formula	space group	functional	result
RbScSn2F8	P-1	r²SCAN shifted to the HSE06 gap	RI (long-wavelength limit) 1.68; optical permittivity ε_opt 2.81; real part of the complex refractive index at 589 nm 1.72; long-wavelength birefringence 0.178; double refraction for 589 nm light 0.226; Abbe number 21
MoMn3N	Pm-3m	r2SCAN	mean atomic volume 12.1 Å³ per atom
Ba3Au4As4	C2/m	r²SCAN+rVV10	interband ε_2 averaged over 800–2500 nm 16
Ba3Ga(BO3)3	R-3	r²SCAN shifted to the HSE06 gap	RI (long-wavelength limit) 1.77; optical permittivity ε_opt 3.15; real part of the complex refractive index at 589 nm 1.79; long-wavelength birefringence 0.001; double refraction for 589 nm light 0.001; Abbe number 59
V5MnRu2	I4/mmm	r2SCAN	optical dielectric constant (real part, 633 nm) 5.3; ε_2 at 633 nm 43
Zr2Pt2Ga	C2/c	r2SCAN	average Zr Bader charge 1.66 e; average Pt Bader charge -1.49 e; average Ga Bader charge -0.35 e
Pd2PuO6	P-31m	r2SCAN	magnitude of the Pu spin magnetic moment with spin-orbit coupling 3.31 μ_B
C12H30N8O6Pt	P-1	r²SCAN+rVV10 shifted to the HSE06 gap	refractive index at 589 nm in a direction 26° from the a axis 1.58; refractive index at 589 nm at 47° to the c axis 1.76; index of refraction at 589 nm along a principal axis tilted 40° from b 2.04
Ti5MnFe4	P4/mmm	r2SCAN	zz component of the Mn electric-field-gradient tensor in its principal axis system 1.96 ×10²¹ V/m²; EFG asymmetry (Mn) 0.00; magnitude of e²qQ/h at the Mn site 15.6 MHz; highest Mn NQR frequency 4.69 MHz
Sr2Pd4Sb3P	P-4m2	r2SCAN	ε_2^inter(0.5 eV) 82; ε_2^inter(0.75 eV) 48; ε_2^inter(1 eV) 35; ε_2^inter(1.25 eV) 24; ε_2^inter(1.5 eV) 14; ε_2^inter(2 eV) 7.6
Ni2MnIn	Fm-3m	r2SCAN	bare Drude plasma energy 6.76 eV; lowest plasmon energy 13.73 eV; −Re(ε)/Im(ε) at a wavelength of 633 nm 0.18; α_s (opaque sample) 40 %; visible light transmission (VLT) through a 10 nm film 36 %; interband ε_2 averaged over 800–2500 nm 9.2
Zr2Be2Tl	Cmmm	r2SCAN	average Zr Bader charge 1.24 e; average Tl Bader charge -1.45 e
Cs2MgSnS4	I-4	r²SCAN+rVV10	formation energy per atom -1.26 eV atom⁻¹
Cs2CuI8	P-1	r²SCAN+rVV10 shifted to the HSE06 gap	refractive index at 589 nm in a direction 22° from the a axis 1.04; refractive index at 589 nm at 47° to the c axis 1.86; index of refraction at 589 nm along a principal axis tilted 43° from b 4.37
Zr4PtGa3	Pmm2	r2SCAN	number of 4p electrons per gallium atom in filled states 2.5; E_F-referenced center of mass of the occupied Ga 4p partial DOS -2.40 eV
La2NiIr4P3	P-4m2	r2SCAN	N_5d(E_F) of La in states/(eV·La atom) 0.29; N_4f(E_F) of La in states/(eV·La atom) 0.059; N_3d(E_F) of Ni in states/(eV·Ni atom) 0.96; N_5d(E_F) of Ir in states/(eV·Ir atom) 0.31; N_3p(E_F) of P in states/(eV·P atom) 0.13
Co4GaSb12	Im-3	r2SCAN	C11 192 GPa; C12 40.7 GPa; C44 47.3 GPa
Ba2CaWO6	C2/m	r2SCAN	pressure coefficient of the band gap dE_g/dP 13.2 meV/GPa; theoretical band gap volume deformation potential -1.63 eV; theoretical direct band gap deformation potential ∂E_g,dir/∂ln V -1.74 eV; bulk modulus (K) 124 GPa
EuHI	P4/nmm	r²SCAN+rVV10	m_h* (ab plane) 24 mₑ
Ni3VS4	P-43m	r2SCAN	mean atomic volume 18.0 Å³ per atom
K2Hg3V2O8(OH)2	C2/m	r2SCAN	formation energy per atom -1.60 eV atom⁻¹
La2Ni3Ga	P63/mmc	r2SCAN	ratio of absorption cross-section to particle volume for a small sphere suspended in water at wavelengths of 400 to 700 nm 17 μm²/μm³; ratio of absorption cross-section to particle volume for a small sphere suspended in water at wavelengths of 700 to 1350 nm 4.5 μm²/μm³
C5H4BrCl2CuN	C2/c	r²SCAN+rVV10	minimum hydrogen–carbon bond distance d_min 1.08 Å; minimum nitrogen–carbon bond distance d_min 1.33 Å; minimum carbon–bromine bond distance d_min 1.89 Å; minimum nitrogen–copper bond distance d_min 2.00 Å; minimum copper–chlorine bond distance d_min 2.27 Å
Ca4SiBr4	C2/m	r²SCAN+rVV10	average Ca Bader charge 1.45 e; average Si Bader charge -2.40 e; average Br Bader charge -0.85 e
CsRbPdF4	Pmmm	r2SCAN	mean atomic volume 22.7 Å³ per atom
Mg2Ag9Sn	P4/mmm	r2SCAN	number of 4d electrons per silver atom in filled states 9.9; E_F-referenced center of mass of the occupied Ag 4d partial DOS -5.07 eV; number of 5s electrons per tin atom in filled states 1.7; E_F-referenced center of mass of the occupied Sn 5s partial DOS -7.39 eV; number of 5p electrons per tin atom in filled states 3.3; E_F-referenced center of mass of the occupied Sn 5p partial DOS -3.19 eV
MgFeCl5	C2/c	HSE06	largest absolute integrated magnetization in any Fe atomic sphere 3.94 μ_B; largest absolute integrated magnetization in any Cl atomic sphere 0.14 μ_B
Nd3Tl	Pm-3m	r2SCAN	C11 67.8 GPa; C12 27.6 GPa; C44 28.5 GPa
Co4AlSe8	F-43m	r2SCAN	Drude plasma frequency 1.28 eV; √⟨v_F²⟩ 1.18 ×10⁵ m/s; ρ_0 × λ 38.5 ×10⁻¹⁶ Ω m²
SrRh2Ga	R-3m	r2SCAN	bulk elastic modulus 111 GPa
EuPt4In	F-43m	r2SCAN	bulk elastic modulus 160 GPa
Hf4AlC3	P63/mmc	r2SCAN	mean atomic volume 14.6 Å³ per atom